DFT results

titanium zinc nitride Ti4ZnN2 (Cmcm), neutral Zn vacancy, periodic cell with 42 atoms by GGA-PBEsol => density of states within about 0.4 eV of the Fermi level 0.493 states/eV per atom
intermetallic BaPt4Pd8 (C2/m), neutral Pd vacancy (10-fold site), periodic cell with 26 atoms by r²SCAN+SOC => density of states within about 0.4 eV of the Fermi level 1.110 states/eV per atom
intermetallic Mg6PtGa2 (P31m), In-on-Mg substitution (13-fold site), 1 of 36 replaced by r²SCAN => density of states within about 0.4 eV of the Fermi level 0.337 states/eV per atom
LaRhSiN (P4/nmm), neutral antisite La on the Rh sublattice, periodic cell with 32 atoms by GGA-PBEsol => density of states within about 0.4 eV of the Fermi level 0.358 states/eV per atom
iron aluminum silicide FeAl6Si2 (P-62m) by OFR2 => density of states within about 0.4 eV of the Fermi level 0.371 states/eV per atom
Sr2PdCu4Sb3 (C222), Bi substituting for Sb (4-fold site), 1 in 9 by MS0 => density of states within about 0.4 eV of the Fermi level 0.291 states/eV per atom
intermetallic UAgCu4 (F-43m) by MS-B86bl (remark: not the ground state) => density of states within about 0.4 eV of the Fermi level 1.261 states/eV per atom, spin polarisation near the Fermi level 69.06 %, largest spin moment on one atom 1.606 μB
orthorhombic ruthenium diboride, Si-on-Ru substitution, 12.5% Si-doped by HSE12 => density of states within about 0.4 eV of the Fermi level 0.148 states/eV per atom
1T-palladium ditelluride, Au-on-Pd substitution, 1 of 9 replaced by HSE => density of states within about 0.4 eV of the Fermi level 0.385 states/eV per atom
lanthanum rhodium phosphide LaRh2P2 (P3221), neutral P self-interstitial, periodic cell with 30 atoms by r²SCAN+SOC => density of states within about 0.4 eV of the Fermi level 0.446 states/eV per atom
zirconium iridium platinum silicide Zr2Ir3PtSi4 (C222), Ti-on-Zr substitution, 1 of 6 replaced by optB88-vdW => density of states within about 0.4 eV of the Fermi level 0.423 states/eV per atom
Y4SiSeS2 (P2/m), N-on-S substitution (site 1 of 2), 12.5% N-doped by HSE03 => density of states within about 0.4 eV of the Fermi level 0.272 states/eV per atom
intermetallic MnFeNi2 (P4/mmm), neutral antisite Mn on the Fe sublattice, periodic cell with 32 atoms by GGA-PBEsol => density of states within about 0.4 eV of the Fermi level 1.013 states/eV per atom, spin polarisation near the Fermi level 5.22 %, net spin moment of the cell 0.284 μB, largest spin moment on one atom 2.782 μB
TaCuAl6 (P4/mmm) by HSE12s => density of states within about 0.4 eV of the Fermi level 0.426 states/eV per atom
TaSnSSe3, atomically thin sheet by r²SCAN => density of states within about 0.4 eV of the Fermi level 0.315 states/eV per atom
TaMoCo4Pt2 (Amm2), Ni substituting for Co (site 2 of 2), 1 in 16 by r²SCAN (remark: doubtful) => density of states within about 0.4 eV of the Fermi level 0.579 states/eV per atom, spin polarisation near the Fermi level 7.87 %, net spin moment of the cell 15.31 μB, largest spin moment on one atom 1.377 μB
Mn2CoPtNi8 (P2/m) by HISS (remark: doubtful: it relaxed to a cell whose proportions differ from the given one's by over 8%) => density of states within about 0.4 eV of the Fermi level 0.237 states/eV per atom, spin polarisation near the Fermi level -16.91 %, largest spin moment on one atom 4.277 μB
Pt7Ge (Fm-3m), neutral Pt vacancy (next to 2 Ge and 10 Pt), 32-atom cell by rVV10 => density of states within about 0.4 eV of the Fermi level 0.930 states/eV per atom
intermetallic Ta3Nb4Co6 (R-3m) by HISS => density of states within about 0.4 eV of the Fermi level 0.636 states/eV per atom
Y2Ge2Bi (P4/mbm), neutral Ge vacancy, periodic cell with 30 atoms by HSE => density of states within about 0.4 eV of the Fermi level 0.402 states/eV per atom
intermetallic Y12Ni6Sn (Im-3), Ag-on-Ni substitution, 1 of 12 replaced by GGA-PBEsol => density of states within about 0.4 eV of the Fermi level 0.843 states/eV per atom
Pd (Fm-3m), Ag substituting for Pd, 1 in 27 by GGA-PBEsol => density of states within about 0.4 eV of the Fermi level 1.688 states/eV per atom
intermetallic Ta2Zn3Al3 (Pmmm), In-on-Zn substitution (next to 4 Al, 4 Ta and 4 Zn), 1 of 12 replaced by HSE => density of states within about 0.4 eV of the Fermi level 0.277 states/eV per atom
CrNiP (P-62m) by HISS => density of states within about 0.4 eV of the Fermi level 0.141 states/eV per atom, spin polarisation near the Fermi level 19.33 %, largest spin moment on one atom 3.280 μB
iron aluminum silicide Fe3Al2Si (P-3m1), Ru-on-Fe substitution (8-fold site), 1 of 27 replaced by optB88-vdW => density of states within about 0.4 eV of the Fermi level 0.939 states/eV per atom, spin polarisation near the Fermi level -20.97 %, net spin moment of the cell 5.697 μB, largest spin moment on one atom 0.326 μB
calcium yttrium oxide CaYO4 (Cm) by LAK (remark: doubtful: the average over energy may be far from the value at the Fermi level itself, and can even change the other way) => density of states within about 0.4 eV of the Fermi level 0.905 states/eV per atom
hafnium titanium vanadium nitride Hf2Ti3VN6 (Pm), neutral antisite Hf on the Ti sublattice (site 2 of 3), periodic cell with 24 atoms by r²SCAN (remark: doubtful) => density of states within about 0.4 eV of the Fermi level 0.368 states/eV per atom, net spin moment of the cell 4.309 μB, largest spin moment on one atom 1.850 μB
intermetallic ZrAu (P4/nmm), In-on-Au substitution, 1 of 16 replaced by SOGGA => density of states within about 0.4 eV of the Fermi level 0.550 states/eV per atom
chromium cobalt boride Cr2CoB2 (P4/mbm) by GGA-PBEsol => density of states within about 0.4 eV of the Fermi level 0.972 states/eV per atom, spin polarisation near the Fermi level -13.55 %, largest spin moment on one atom 0.318 μB
zirconium gallium nitride Zr2GaN (R3m) by HISS => density of states within about 0.4 eV of the Fermi level 0.299 states/eV per atom
intermetallic RuPd7 (Fm-3m) by HISS => density of states within about 0.4 eV of the Fermi level 0.913 states/eV per atom
Nb3Pd2 (I4/mmm) by optB88-vdW => density of states within about 0.4 eV of the Fermi level 0.756 states/eV per atom